Calculated properties

With GGA-PBEsol, we obtain for the band of the bend of SiH bonded to Si (one mode per cell) at the reacting site after the step Si2H5* → SiH* + SiH4(g) (at two bonded surface atoms (Si-Si2H5 and Si-H)) on otherwise H-terminated Si(110) (lateral cell size 1.3 nm²) (remark: not checked against measurements; the product may have lower forms) an infrared intensity per cell for polarization perpendicular to the surface of 0.1 km/mol.